Computed values

formula  symmetry  theory  heat of formation [eV/atom]  expt.
Ge2Ru  C2/m, monoclinic  DFT (PBEsol)  -0.32  -
Ba7LuAl16O32  P1  r2SCAN meta-GGA  -3.28  -
CrCsO7V2  P2/c, monoclinic  r²SCAN+U  -2.39  -
La2N3Ti  C2/c, monoclinic  r2SCAN meta-GGA  -1.65  -
Ag16B8BiIn7S32  I-4, tetragonal  HSE06 hybrid DFT  -0.41  -
Ba5O2P2  Ima2, orthorhombic  r2SCAN meta-GGA  -1.92  -
Fe2Ni7Tb3  R-3m, rhombohedral  r2SCAN meta-GGA  -0.33  -
Br3HgK  C2/c, monoclinic  r²SCAN+rVV10  -1.09  Br3HgK (phase not stated): formation enthalpy = -550.2 kJ/mol
thiospinel CuRh2S4  -  r²SCAN+rVV10  -0.58  -
HfN16Pa15  Im-3m, cubic  r2SCAN meta-GGA  -1.79  -
Ac8BaIr4  C2/m, monoclinic  r2SCAN meta-GGA  -0.61  -
Co4RbSb12  Im-3, cubic  r²SCAN+rVV10  -0.18  -
Nb2Ta4W3  I4/mmm, tetragonal  r2SCAN meta-GGA  -0.06  -
Br3Te2Y4  P-3m1, trigonal  optB86b-vdW  -1.35  -
C64HgO64Ru15  C2/m, monoclinic  r²SCAN+rVV10  -0.67  -
CsP2S7Sc  C2, monoclinic  HSEsol  -0.99  -
PbBiNi2O6  R3  r²SCAN+U  -1.15  -
GePr2S  R-3m, rhombohedral  r2SCAN meta-GGA  -1.67  -
BiCd24Be7Se32  P-43m  r²SCAN+rVV10  -0.70  -
Al5Cu7Zr  Imm2, orthorhombic  r2SCAN meta-GGA  -0.33  -
Gd2Zn  I4/mmm, tetragonal  r2SCAN meta-GGA  -0.24  -
GeNbY  P4/nmm, tetragonal  r2SCAN meta-GGA  -0.76  -
RuSc2Si2  C2/m, monoclinic  DFT (PBEsol)  -0.93  -
BaO7Te2Zn  Ama2, orthorhombic  HSE06+D3  -1.64  -
Ca4RhZn3  Pmm2  r2SCAN meta-GGA  -0.33  -
BN26Y27  Fm-3m, cubic  r²SCANh  -1.86  -
Fe6Ge6Ho  Cmcm, orthorhombic  r2SCAN meta-GGA  -0.22  -
Y5P4S  I4/mmm  r²SCAN+rVV10  -2.02  -
Ba2CdTe3  Pnma, orthorhombic  r²SCANh  -1.65  -
MgCu2-type Al2Sr  -  r2SCAN meta-GGA  -0.28  -
Co3C  Pnma  r2SCAN meta-GGA  0.23  formation enthalpy = 3.95 kcal/mol (298 K)
CaCu2Sn2  C2/m, monoclinic  r2SCAN meta-GGA  -0.34  -